Calculated properties

Compound & Symmetry & Case & Functional & Remark & Result \\
\hline
Al$_5$W & P6$_3$22 & V$_\text{Al}$–O$_\text{i}$ pair, vacancy on the 2d Al site, in a hole beside the vacant site & r2SCAN + defect scattering theory & not checked against measurements; only the initial slope, as a whole at.% may add far less; probably only metastable against splitting into two defects & orientationally averaged specific residual resistivity (dilute limit) 51.3 μΩ cm per at.%; Δρ$_0$,a/c in the dilute limit 41.2 μΩ cm per at.%; Δρ$_0$,c per at.% in the dilute limit 71.5 μΩ cm per at.% \\
pristine (0001) surface of hexagonal La$_2$O$_3$ & - & ordered monolayer of the carboxylic acid C5H10O2 (R-COOH → RCOO* + H*, R = butyl, H* on a surface anion), 2-molecule cell, 4.99 molecules/nm² & r2SCAN+rVV10 on rev-vdW-DF2 geometries & this kind of calculation missed its lab check; such changes were mostly too negative; includes a rearrangement of the surface & ΔΦ (vacuum level shift, no band bending) -0.30 eV \\
a-Ga-Zn-O (cation ratio Ga:Zn = 5:1) & - & Ga atom (bonded to 5 O; 3.38 Å from the defect) at an O vacancy with one H 2.9 Å away (charge -1; as H on metal; the missing O was bonded to 3 Ga; the metals nearest to the vacant site are Ga at 1.6 Å, Ga at 1.6 Å, Ga at 2.1 Å, Ga at 3.4 Å and Ga at 3.4 Å) & HSE06 on r2SCAN geometries & such values missed their lab check; a learned potential made the glass; metals trap two of the electrons & C_Q(⁷¹Ga) 3.6 MHz \\
Ag substituting for Cu at the coincidence interface of Al-terminated θ-CuAl$_2$(001) with two sheets of graphene & - & most stable site, solute coverage 1 atom/1.08 nm², coincidence of 3:20 surface cells, twist angle 15°, in-plane strain in graphene of 3.5% and -0.4% & r2SCAN+rVV10 & an idealized interface, with no sites tried inside the graphene & distance from the Ag solute to the nearest Al atom 2.58 Å; distance from the Ag solute to the nearest Cu atom 2.69 Å; Voronoi volume of the Ag solute 16.8 Å^3 \\
amorphous SiO2 with 1.4 free OH per nm² & - & one impact of a neutral 25 eV Kr atom, incident along the normal, aimed at a point 0.1 Å from the highest Si atom, on a line that passes 1.28 Å from O at the top and 1.96 Å from H 0.1 Å above the top, slab at 0 K, depths below the host's highest atom, negative above it & r2SCAN molecular dynamics & one trajectory, not a mean; a learned potential made the glass & distance between the projectile and the closest atom at time 1.3 fs 3.45 Å; distance between the projectile and the closest atom at time 10.3 fs 2.83 Å; distance between the projectile and the closest atom at time 19.3 fs 2.30 Å; distance between the projectile and the closest atom at time 28.3 fs 2.07 Å; distance between the projectile and the closest atom at time 40.3 fs 1.77 Å; distance between the projectile and the closest atom at time 80.8 fs 2.69 Å \\
alpha-Al$_2$O$_3$ & - & Zr$_\text{Al}$–N$_\text{O}$ pair, charge -1, spin 1/2, about C1 symmetry, nucleus: Al with 6 O at 1.80 to 2.02 Å, 3.21 Å from the atom with the most spin & PBEsol on HSE06 geometries & - & ²⁷Al nuclear quadrupole coupling constant (NQCC) -4.55 MHz; spin-up minus spin-down electron count in the atom's Voronoi cell 0.009 electrons \\
monoclinic HfO$_2$ & P2$_1$/c & N$_\text{i}$–Ti$_\text{Hf}$ pair, M$_{tot}$ = 1 μ_B at q = +2, M$_{tot}$ = 0 μ_B at q = +1 & HSE06 & - & offset ΔQ of the potential energy curve minima for charge states +2 and +1 3.39 amu^½ Å; maximum atomic displacement between charge states +2 and +1 0.51 Å \\
Si(111)-(2×2) with adatoms, clean & - & reaction SiF4(g) → SiF3* + F* (dissociative adsorption; SiF3 goes to the Si rest atom and F to the Si adatom) at an adatom and the nearest rest atom (bare Si and bare Si), periodic cell with a 1.54 nm² cross section & r2SCAN+rVV10 & so low a frequency is only rough & lower bound on the magnitude of the TS imaginary frequency 185 cm^-1 \\
4H-CSi & P6$_3$mc & Al$_\text{C}$, Al_C(h) in 4H, charge state +3, 2 unpaired e⁻, off-center, interstitial–vacancy-pair-like, phonon scattering by free carriers omitted, orientationally averaged & HSE06 (partly with r2SCAN force constants) + T-matrix and Boltzmann transport & the same calculation in r2SCAN missed its lab check on dopants that give free carriers; the defect's scattering is probably a little low; leaves out scattering by the defect's spin or reorientation; rough, as it's largely extrapolated to long waves; from a small supercell, whose images affect the defect strongly & lattice part of the thermal conductivity at 300 K with 1 × 10²¹ defects per cm³ 66.5 W m⁻¹ K⁻¹ \\
a-Ga-Zn-O (cation ratio Ga:Zn = 1:1) & - & O atom (bonded to 2 Ga and 2 Zn; to 1 Ga and 2 Zn without the defect; 2.84 Å from the defect) at an O vacancy holding one H (charge +1; as H on metal; the missing O was bonded to 3 Ga; nearest metals Ga at 1.9 Å, Ga at 2.4 Å, Ga at 2.8 Å, Zn at 2.9 Å and Zn at 3.4 Å) & r2SCAN & not checked against measurements; a learned potential made the glass; without the cell's charged background, about 0.2 eV higher per unit of positive charge; with the core hole its sign may differ & ΔE$_B$(O 1s, initial state) with respect to the pristine-film O average -0.19 eV; O 1s binding energy shift in the initial-state approximation, relative to the same atom without the defect 0.12 eV \\
NH$_2$/H-terminated GaN(10-10) (one NH$_2$ per surface Ga, one H per surface N) & - & reaction N-GaMe2* + N → N-GaMe(CH2)* + NH (hydrogen abstraction by a radical; following N-H* + GaMe3 → N-GaMe2* + CH4; the grafted Ga is bonded to one N and one NH2 of the surface), periodic cell with a 0.99 nm² cross section & transition-state theory on RPBE//r2SCAN+rVV10 & not checked against measurements & log10 of the number of barrier crossings per second per free site from the gas at 1 Torr and 100 °C -2.4; log10 of the number of barrier crossings per second per free site from the gas at 1 Torr and 200 °C -0.8; log10 of the number of barrier crossings per second per free site from the gas at 1 Torr and 300 °C 0.2; log10 of the number of barrier crossings per second per free site from the gas at 1 Torr and 400 °C 1.0 \\
H-decorated V_N near the interface between Si$_3$N$_4$ and the polar Al$_{0.25}$Ga$_{0.75}$N surfaces & - & in the Al$_{0.25}$Ga$_{0.75}$N layer, 1.4 Å from its metal-polar (0001) boundary with Si$_3$N$_4$ (interface 1) & HSE06 & one site in one model; one charge is only metastable; this method missed its lab check & (0/-1) charge transition level above the VBM of Al$_{0.25}$Ga$_{0.75}$N 4.12 eV; (-1/-2) charge transition level above the VBM of Al$_{0.25}$Ga$_{0.75}$N 4.41 eV \\
CuAl2 & I4/mcm & randomly placed Rh atoms on Cu sites, 11.9 per 100 lattice sites, or 36% of the Cu sites, atoms at rest, averaged over directions & LDA + Kubo-Greenwood on PBEsol geometries & - & electrical resistivity in the T → 0 limit 22.0 μΩ·cm; residual resistivity per unit defect concentration 1.8 μΩ cm per % of sites \\
the gas-phase ligand exchange InH2F + AlH3 → InH3 + AlH2F & - & - & ωB97X-D3(BJ) & - & ΔS of reaction at 1 bar and 298 K -2.2 J/(mol K); reaction zero-point energy change ΔE$_{ZPE}$ 0.4 kJ mol⁻¹ \\
gaseous ZnCl(OtBu) & - & name: (tert-butoxo)chlorozinc & binary-encounter-Bethe (BEB) theory on G0W0 levels//ωB97X-D3(BJ) & not checked against measurements & total electron-impact ionization cross section at 100 eV 18.7 Å²; total electron-impact ionization cross section at 200 eV 15.5 Å²; total electron-impact ionization cross section at 500 eV 9.52 Å²; total electron-impact ionization cross section at 1000 eV 5.93 Å² \\
Cu & Fm-3m & dissolved Sc & optB86b-vdW on r2SCAN geometries & the same calculation in r2SCAN missed its lab check on differences between solutes & equilibrium E$_a$ for diffusion via vacancies, from the ground-state site 1.56 eV \\
a-Ga-Zn-O (cation ratio Ga:Zn = 1:5) & - & O atom (bonded to 4 Zn; 3.08 Å from the defect) at an O vacancy with one H 2.6 Å away (charge -1; as H on metal; the missing O was bonded to 1 Ga and 2 Zn; the metals nearest to the vacant site are Zn at 1.4 Å, Zn at 1.5 Å, Zn at 1.8 Å, Ga at 2.5 Å and Zn at 2.9 Å) & r2SCAN & such values missed their lab check; a learned potential made the glass; it may ionize in a larger cell; metals trap two of the electrons, and in HSE06 such forms are almost never as stable as charge +1 & NQCC C_Q for ¹⁷O -1.80 MHz; asymmetry parameter η of the electric field gradient tensor 0.87 \\
Mg at the Σ3 STGB (boundary plane (111), tilt axis [1-10]) in bcc W & - & substitutional at W site, 5.75 solute atoms/nm² & PBEsol with spin–orbit coupling + Landauer transport & the same calculation in r2SCAN missed its lab check on pure metals' clean boundaries; may not be converged & ΔRA relative to the clean boundary 1.01 fΩ m²; specific resistance (resistance × area) 2.45 fΩ m²; average reflection probability R 66.0 %; Landauer conductance divided by cross-sectional area 0.2697 ×10¹⁵ S/m² \\
Mo3Al & Pm-3n & P trapped at a vacancy of Mo, P next to 11 Mo and 1 Al, one Al atom moved from its own site to a site of Mo & r2SCAN & rough, from a coarse k-mesh & relaxation volume -3.0 Å^3 \\
β-phase Si$_3$N$_4$ (0001) surface functionalized with NH$_2$ at 6.0 groups/nm² and NH at 6.0 groups/nm² & - & etch step (*N)2(*NH)Si(OCH3) + HF(g) + H2O(g) → (*N)2(*NH)SiF + CH3OH(g) + H2O(g) (HF replacing OCH3, with H2O as the proton's relay), periodic slab with a lateral area of 1.50 nm² & transition-state theory on HSE06-D3(BJ)//r2SCAN+rVV10 with a CCSD(T) cluster correction & r2SCAN+rVV10 missed its lab check on barriers; a lower path may exist; a proton is already shared or passed in the adsorbed state & log10 of the rate constant in s⁻¹ for reaction from the adsorbed state at 25 °C -20.5; log10 of the rate constant in s⁻¹ for reaction from the adsorbed state at 250 °C -7.1; log10 of the rate constant in s⁻¹ for reaction from the adsorbed state at 600 °C 0.0 \\
the transition state for diffusion of O into the Si-terminated ZrSi2(021) surface & - & axes c < a < b, the most weakly bound atom of an adsorbed layer of 4.9 O atoms/nm² (3 per cell), with the others left on the surface, between its most stable site on the surface and that up to 2.58 Å deep & rev-vdW-DF2 & - & wavenumber ν̃ of the lower of two localised O modes across the path in a static lattice 318 cm^-1; upper transverse-mode frequency of oxygen in the rigid-lattice approximation 519 cm^-1 \\
interfacial Zr in the Ru(0001)/N-TiN(111) coincidence interface (N-terminated TiN) & - & substituting at the Ru site of greatest compression, areal density one solute per 1.01 nm², 16:13 cell matching, rotation angle 13.9°, TiN in-plane strains of 0.3% and 0.3% & r2SCAN & not checked against measurements; an idealized interface, with no sites tried inside the TiN & segregation energy relative to a substitutional site in bulk Ru (negative = favorable segregation) -2.45 eV \\
Ge-for-Ta substitution in amorphous TaC & - & site average & RPBE on r2SCAN geometries & not checked against measurements; a learned potential made the glass; some hops differ from the host atom's; only 2 sites gave a value; sites were chosen for an easy hop of the host's atom & E$_b$(solute–V_Ta), neighbouring pair, positive for attraction 0.25 eV; Q − Q$_{self}$ for the vacancy hop, with Ta as the self-diffusing atom (barrier difference less binding) -1.47 eV \\
substitutional Al on the Si site with added H near the SiO$_2$/4H-SiC{0001} interface & - & depth 0.6 Å in the 4H-SiC, SiO$_2$ on Si-face (0001), interface 1 & HSE06 & one site in one model; its depth differs with its charge & spin-only total magnetic moment of the supercell, charge state 0 0.00 μB \\
zincblende CdTe & - & V$_\text{Cd}$–In$_\text{Cd}$ pair, charge -1, atom: Te with 1 In at 2.77 Å and 2 Cd at 2.83 Å, 2.6 Å from the defect & r2SCAN & - & QTAIM atomic charge of Te in the ground state -0.50 e; change in Te Bader charge relative to the perfect crystal 0.10 e \\
PtAl2 & Fm-3m & interstitial Cl, most stable site, Cl takes a site of Pt and pushes that atom out, Cl next to 8 Al, host Pt displaced off the lattice sites & r2SCAN & - & minimum Cl-Al distance 2.59 Å; d(Cl–V_Pt) with the vacancy at the nearest ideal Pt site 0.59 Å \\
thermal ALD of TiSi2 on Si/Ti-terminated C54-TiSi2(131) (axes a < b < c) from TiF4, then SiH2I2 & - & doses: 10 Pa for 2 s then 100 Pa for 10 s, with 5 s purges & a mean-field microkinetic model on RPBE//rev-vdW-DF2 (worse than guessing on published processes) & this model missed its lab check; some by-products' volatility is assumed & lowest deposition temperature within the ALD window, scanned from 50 to 400 °C 375 °C; maximum ALD window temperature in a 50–400 °C scan 400 °C \\
a parallel bilayer of MoSi2N4 in AbBcBbA AbBcBbA stacking & - & at +2% biaxial strain, sites lettered from the bottom, anions in capitals & LDA & not checked against measurements & E − E(AbBcBbA BcCaCcB) 48.56 meV per unit cell; d$_{int}$ (distance between the layers' facing atomic planes) 3.663 Å \\
(110) surface of diamond covered with hydrogen except at the reaction site & - & reaction C2H2(g) → C2H2* (addition to dangling bonds; one C atom bonds to each site) at two top atoms that face each other across a trough (bare C and bare C), 1.07 nm² slab cell & transition-state theory on r2SCAN+rVV10 & this method missed its lab check on barriers & log10 of the number of barrier crossings per second per free site from the gas at 1 Torr, 700 °C 2.2; log10 of the number of barrier crossings per second per free site from the gas at 1 Torr, 900 °C 2.4; log10 of the number of barrier crossings per second per free site from the gas at 1 Torr, 1100 °C 2.6 \\
zincblende GaP & F-43m & Hf$_\text{Ga}$, M$_{tot}$ = 0 μ_B at q = +1, M$_{tot}$ = 1 μ_B at q = 0 & r2SCAN & - & offset ΔQ of the potential energy curve minima for charge states +1 and 0 1.12 amu^½ Å; maximum atomic displacement between charge states +1 and 0 0.03 Å \\
a-In–Ga–Zn–O with cation ratio In:Ga:Zn = 2:1:3 & - & O atom (bonded to 2 In and 2 Zn at 1.96 to 2.31 Å), defect-free, melt-quenched sample 7 & r2SCAN with semicore states & such values missed their lab check; a learned potential made the glass & NQCC C_Q for ¹⁷O 1.44 MHz \\
amorphous-phase Nb$_2$O$_5$ & - & reaction Nb-O + H2S → Nb-SH + H-O of one molecule with one Nb-O bond, site selected as typical, Nb–O distance 1.86 Å, first shell of 6 O for the attacked Nb and 2 Nb for the leaving O, Nb–O–Nb = 145° & r2SCAN+rVV10 & this method missed its lab check on reaction energies; a learned potential made the glass; other bonds change too; the search is unsure in glasses with a metal; the molecule splits at another bond first & reaction free energy (25 °C, 1 bar of each gas) 1.08 eV; reaction free energy (400 °C, 1 bar of each gas) 1.71 eV; reaction free energy (900 °C, 1 bar of each gas) 2.50 eV \\